At the r2SCAN level, MnCo4Ga5 (P4/mmm) shows a formation energy per atom of -0.18 eV/atom.
According to r2SCAN, orthorhombic Gd3Pd4Zn4 (Immm, No. 71) has a formation energy per atom of -0.69 eV/atom.
According to r2SCAN, orthorhombic Y3CdN (Imma, No. 74) has a formation energy per atom of -1.01 eV/atom.
According to r2SCAN+rVV10, Sr2OTe (P4/nmm) has a formation energy per atom of -2.54 eV/atom.
At the r2SCAN level, chalcopyrite CuBSe2 shows a formation energy per atom of -0.19 eV/atom.
At the r2SCAN level, tetragonal Nd3Ni2Al5 (P4/mbm, No. 127) shows a formation energy per atom of -0.55 eV/atom.
At the r2SCAN level, tetragonal SmTiGe (I4/mmm, No. 139) shows a formation energy per atom of -0.79 eV/atom.
According to r2SCAN, trigonal Mn2Fe7 (P-3m1, No. 164) has a formation energy per atom of 0.10 eV/atom.
At the r2SCAN level, tetragonal MgGa2SnN4 (I-42m, No. 121) shows a formation energy per atom of -0.53 eV/atom.
At the r2SCAN level, Ti4SiN2 (Cmcm) shows a formation energy per atom of -1.43 eV/atom.
According to r2SCAN, tetragonal FeAl2B2 (P4/mbm, No. 127) has a formation energy per atom of -0.14 eV/atom.
At the r2SCAN+rVV10 level, tetragonal CuAlGeS4 (I-4, No. 82) shows a formation energy per atom of -0.73 eV/atom.